Task: estimate the HSE06+D3(BJ) result for C12H4Br4O2 (P21/c) (at p = 4 GPa) (remark: without LO-TO splitting).
Answer: top zone-centre optical mode 3261 cm-1

Q: What does DFT-r2SCAN give for CuNi3S4 (P-43m) (remark: without LO-TO splitting)?
A: The top zone-centre optical mode is 320 cm-1.